compound  symmetry  system  method  result
NaCu$_{2}$LaAs$_{2}$  P$\bar{3}$m1, No. 164  -  PET-OMAD-S (machine-learned potential)  min. optical phonon freq. at Γ (imag. as negative) 83.25 1/cm
Sb4SSe3Te2  R3m  -3% biaxial strain in the (0001) plane  rev-vdW-DF2  volume 27.5 Å³/atom
Cd$_{2}$B$_{2}$SiO$_{7}$  P$\bar{4}$2$_{1}$m, No. 113  -  SevenNet-0 (machine-learned potential)  K$_{0}$ 152 GPa
Mn$_{2}$CoAl  F$\bar{4}$3m, No. 216  biaxial ε$_{∥}$ = -1.5%, (110) plane  DFT-r2SCAN  volume 12.6 Å³/atom